{"compound": "Ru(TeO3)2", "space_group": "P21/c", "method": "r²SCAN", "remark": "without LO-TO splitting", "highest Γ-point phonon frequency [cm⁻¹]": 744}
{"compound": "Hg₂InCl", "space_group": "Cmcm, #63", "method": "r2SCAN+rVV10", "remark": "has imaginary modes; without LO-TO splitting", "highest Γ-point phonon frequency [cm⁻¹]": 139}
{"compound": "Cd2TeSe", "space_group": "R3m", "method": "r2SCAN+rVV10", "remark": "without LO-TO splitting", "highest Γ-point phonon frequency [cm⁻¹]": 178}
{"compound": "Ag2MnSb2S6", "space_group": "C2/m", "method": "r²SCAN", "remark": "without LO-TO splitting", "highest Γ-point phonon frequency [cm⁻¹]": 267}
{"compound": "Mg₂Te₃", "space_group": "C2/c, #15", "method": "r2SCAN+rVV10", "remark": "without LO-TO splitting", "highest Γ-point phonon frequency [cm⁻¹]": 239}
{"compound": "TlCr5S8", "space_group": "C2/m", "method": "r²SCAN", "remark": "without LO-TO splitting", "highest Γ-point phonon frequency [cm⁻¹]": 378}
{"compound": "SrB₄S₇", "space_group": "Pmn2₁, #31", "method": "r²SCAN", "remark": "without LO-TO splitting", "highest Γ-point phonon frequency [cm⁻¹]": 782}
{"compound": "Cr4OF11", "space_group": "P2", "method": "r2SCAN+U", "remark": "without LO-TO splitting", "highest Γ-point phonon frequency [cm⁻¹]": 633}
{"compound": "In₂Cr₃F₈", "space_group": "P-1, #2", "method": "r2SCAN+U+rVV10", "remark": "without LO-TO splitting", "highest Γ-point phonon frequency [cm⁻¹]": 531}
{"compound": "NaInGe2O6", "space_group": "C2/c", "method": "r²SCAN", "remark": "without LO-TO splitting", "highest Γ-point phonon frequency [cm⁻¹]": 888}
{"compound": "RuBe2", "space_group": "P63/mmc", "method": "r²SCAN", "remark": "without LO-TO splitting", "highest Γ-point phonon frequency [cm⁻¹]": 798}
{"compound": "CdSnSbAs", "space_group": "Cc, #9", "method": "r2SCAN+rVV10", "remark": "without LO-TO splitting", "highest Γ-point phonon frequency [cm⁻¹]": 221}
{"compound": "C₄H₈Cl₂GeO₂", "space_group": "C2/c, #15", "method": "r2SCAN+rVV10", "remark": "without LO-TO splitting", "highest Γ-point phonon frequency [cm⁻¹]": 3120}
{"compound": "CaMo₂O₄", "space_group": "Pmmn, #59", "method": "r2SCAN+U", "remark": "without LO-TO splitting", "highest Γ-point phonon frequency [cm⁻¹]": 611}
{"compound": "C2H7N4NaO2", "space_group": "Pnma", "method": "r2SCAN+rVV10", "remark": "has imaginary modes; without LO-TO splitting", "highest Γ-point phonon frequency [cm⁻¹]": 3578}
{"compound": "ZnBe₂S₃", "space_group": "Fdd2, #43", "method": "r²SCAN", "remark": "without LO-TO splitting", "highest Γ-point phonon frequency [cm⁻¹]": 609}
{"compound": "TaSbO₄", "space_group": "Pnna, #52", "method": "r²SCAN", "remark": "has imaginary modes; without LO-TO splitting", "highest Γ-point phonon frequency [cm⁻¹]": 939}
{"compound": "CuZrF6", "space_group": "C2/m", "method": "r²SCAN", "remark": "has imaginary modes; without LO-TO splitting", "highest Γ-point phonon frequency [cm⁻¹]": 661}
{"compound": "RbCeS₂", "space_group": "R-3m, #166", "method": "r2SCAN+rVV10", "remark": "without LO-TO splitting", "highest Γ-point phonon frequency [cm⁻¹]": 249}
{"compound": "Sr₂ZrTiO₆", "space_group": "I4/m, #87", "method": "r²SCAN", "remark": "has imaginary modes; without LO-TO splitting", "highest Γ-point phonon frequency [cm⁻¹]": 819}
{"compound": "RuSbO₄", "space_group": "I4₁md, #109", "method": "r²SCAN", "remark": "without LO-TO splitting", "highest Γ-point phonon frequency [cm⁻¹]": 747}
{"compound": "SrMgB₂O₅", "space_group": "P2₁/c, #14", "method": "r²SCAN", "remark": "without LO-TO splitting", "highest Γ-point phonon frequency [cm⁻¹]": 1440}
{"compound": "Ca2SnSe3", "space_group": "Immm", "method": "r2SCAN+rVV10", "remark": "has imaginary modes; without LO-TO splitting", "highest Γ-point phonon frequency [cm⁻¹]": 206}
{"compound": "molybdic anhydride-II", "method": "r2SCAN+rVV10", "remark": "without LO-TO splitting", "highest Γ-point phonon frequency [cm⁻¹]": 1047, "experiment": "MoO3 (α, orthorhombic, Pnma): highest zone-centre phonon 995 cm⁻¹ (powder, Raman-active modes only, Raman scattering)"}